Simulation summary

[r²SCAN+D4] CH3NCl5 (P-3m1): formation energy = -0.31 eV per atom
[r²SCAN+rVV10] rubidium tetrachloromanganate(II) (Rb2MnCl4) (I4/mmm): largest atomic moment = 4.37 μB, magnetisation = 0.00 T, lead of parallel spins over the best other order = -56 meV per magnetic atom; vs experiment: ordered moment 4.4 μB (tetragonal, for Mn, 4.2 K)
[r²SCAN+rVV10] cobalt(II) chloride (CoCl2) (Fm-3m): density = 3.84 g/cm³, energy above competing phases = 368 meV/atom, cohesive energy = 3.24 eV/atom; vs experiment: CoCl2 (R-3m): cohesive energy 3.42 eV per atom (heats of formation); CoCl2 (hexagonal, R-3m): density 3.36 g/cm³ (298 K)
[r²SCAN+U] MnO2 (Pbcn): largest altermagnetic splitting = 0.28 eV, mean altermagnetic splitting = 0.053 eV, lead of the best altermagnetic order over the best other = 0.0 meV per magnetic atom